Simulation summary

Formula; Space group; System; Theory; Result
3R-CuAlO2; -; uniaxial [11-20] strain of +1.6%; PET-OMat-S (machine-learned potential); "energy relative to the unstrained cell 1.953 meV/atom; uniaxial stress, positive in tension 3.786 GPa"
Sr4Sc4In3Ga; I4mm; +2% uniaxial strain along [110]; r²SCAN; "energy relative to the unstrained cell 2.410 meV/atom; uniaxial stress, positive in tension 1.264 GPa"
alpha-CaF2; -; +1% isotropic strain within the (110) plane; N12; "energy relative to the unstrained cell 0.772 meV/atom; mean in-plane stress, positive in tension 1.399 GPa"
AgCu8; I4/mmm, tetragonal; +0.8% isotropic strain within the (001) plane; EAM (force field); "energy relative to the unstrained cell 0.535 meV/atom; mean in-plane stress, positive in tension 0.844 GPa"
Fe3Si; Fm-3m, cubic; uniaxial [110] strain of -2.4%; MACE-MPA-0 (machine-learned potential); "energy relative to the unstrained cell 4.731 meV/atom; uniaxial stress, positive in tension -5.497 GPa"
InGaAlN3; Cm, monoclinic; +0.8% isotropic strain within the (010) plane; r²SCAN; "energy relative to the unstrained cell 1.776 meV/atom; mean in-plane stress, positive in tension 3.069 GPa"
face-centered cubic Pt; -; uniaxial [111] strain of +3%; PET-MAD-S 1.6 (machine-learned potential); "energy relative to the unstrained cell 4.612 meV/atom; uniaxial stress, positive in tension 3.310 GPa"
MgBeGe2P4; I-4, tetragonal; -2.4% isotropic strain within the (001) plane; CHGNet 0.3.0+D3(BJ) (machine-learned potential); "energy relative to the unstrained cell 1.759 meV/atom; mean in-plane stress, positive in tension -0.752 GPa"
Ti2Ge5C7; R3m, rhombohedral; +2.4% isotropic strain within the (0001) plane; PBEsol; "energy relative to the unstrained cell 17.00 meV/atom; mean in-plane stress, positive in tension 8.898 GPa"
CsBi2F7; Cmmm, orthorhombic; uniaxial [001] strain of +1.5%; r²SCAN; "energy relative to the unstrained cell 1.742 meV/atom; uniaxial stress, positive in tension 1.903 GPa"
GeSi2; P-3m1, trigonal; +0.5% isotropic strain within the (0001) plane; PBEsol; "energy relative to the unstrained cell 0.653 meV/atom; mean in-plane stress, positive in tension 1.001 GPa"
zinc-blende AlAs; F-43m; +1.5% biaxial strain in the (001) plane, other dimensions held; r²SCAN; "energy relative to the unstrained cell 5.373 meV/atom; mean in-plane stress, positive in tension 2.444 GPa"
tetragonal perovskite BaPbO3; -; -2% isotropic strain within the (100) plane; MACE-MPA-0 (machine-learned potential); "energy relative to the unstrained cell 7.868 meV/atom; mean in-plane stress, positive in tension -3.975 GPa"
B-type Sc2O3; C2/m, monoclinic; uniaxial [001] strain of +0.75%; r²SCAN; "energy relative to the unstrained cell 0.610 meV/atom; uniaxial stress, positive in tension 2.327 GPa"
Pb4SnTe5; R-3m, rhombohedral; biaxially strained by -3% in the (0001) plane, cell otherwise fixed; PBEsol; "energy relative to the unstrained cell 20.04 meV/atom; mean in-plane stress, positive in tension -3.468 GPa"
chalcopyrite CuAlSe2; I-42d, tetragonal; -1% isotropic strain within the (100) plane; SevenNet-0 (machine-learned potential); "energy relative to the unstrained cell 0.946 meV/atom; mean in-plane stress, positive in tension -0.688 GPa"
InGa3AlSb5; R3m, rhombohedral; +1% isotropic strain within the (0001) plane; GAM; "energy relative to the unstrained cell 1.565 meV/atom; mean in-plane stress, positive in tension 0.861 GPa"
Mg3V2O8; Cmce, orthorhombic; +0.5% isotropic strain within the (001) plane; GAM; "energy relative to the unstrained cell 0.179 meV/atom; mean in-plane stress, positive in tension 0.903 GPa"
CdHgSeTe; R3m, rhombohedral; +2% isotropic strain within the (0001) plane; r²SCAN; "energy relative to the unstrained cell 6.060 meV/atom; mean in-plane stress, positive in tension 1.480 GPa"
NaAgYInI6; R3, rhombohedral; -2% isotropic strain within the (0001) plane; PET-MAD-S 1.6 (machine-learned potential); "energy relative to the unstrained cell 2.257 meV/atom; mean in-plane stress, positive in tension -0.461 GPa"
ZnCd2Se3; P3m1; -3% uniaxial strain along [0001], other dimensions held; LDA; "energy relative to the unstrained cell 7.566 meV/atom; uniaxial stress, positive in tension -3.192 GPa"
BeCu2SiS4; I-42m, tetragonal; biaxially strained by +3% in the (100) plane, cell otherwise fixed; r2SCAN+D4; "energy relative to the unstrained cell 18.37 meV/atom; mean in-plane stress, positive in tension 5.594 GPa"
Co2Si; Fm-3m; +2% biaxial strain in the (001) plane; PET-OMat-S (machine-learned potential); "energy relative to the unstrained cell 8.973 meV/atom; mean in-plane stress, positive in tension 5.807 GPa"
Cs3PS3; R3m, rhombohedral; uniaxial [1-100] strain of -0.75%; LDA; "energy relative to the unstrained cell 0.158 meV/atom; uniaxial stress, positive in tension -0.175 GPa"
AlSb; F-43m; -2% uniaxial strain along [111]; PBEsol; "energy relative to the unstrained cell 3.358 meV/atom; uniaxial stress, positive in tension -1.800 GPa"
Ca4PCl5; C2/m; +2% uniaxial strain along [100]; MACE-MPA-0 (machine-learned potential); "energy relative to the unstrained cell 1.818 meV/atom; uniaxial stress, positive in tension 0.973 GPa"
Mg2Si; Fm-3m; -1.2% uniaxial strain along [001]; r2SCAN+rVV10; "energy relative to the unstrained cell 1.170 meV/atom; uniaxial stress, positive in tension -1.489 GPa"
Zn2Ga3AlO8; R-3m, rhombohedral; -1.5% isotropic strain within the (0001) plane; SevenNet-l3i5 (machine-learned potential); "energy relative to the unstrained cell 5.459 meV/atom; mean in-plane stress, positive in tension -5.650 GPa"
Ba2Te2SeS; P1, triclinic; +1.2% isotropic strain within the (001) plane; r²SCAN; "energy relative to the unstrained cell 1.424 meV/atom; mean in-plane stress, positive in tension 0.516 GPa"
ZrMo2O8; C2/m, monoclinic; under +3.38% shear between [100] and [010]; r2SCAN+D3(BJ); "energy relative to the unstrained cell 2.155 meV/atom; shear stress 1.397 GPa"
CaClI; C2/m, monoclinic; uniaxial [001] strain of -1.5%; rVV10; "energy relative to the unstrained cell 0.748 meV/atom; uniaxial stress, positive in tension -0.470 GPa"
beta-Cu2HgI4; I-42m, tetragonal; uniaxial [001] strain of +3%; GFN1-xTB (tight binding); "energy relative to the unstrained cell 2.022 meV/atom; uniaxial stress, positive in tension 0.659 GPa"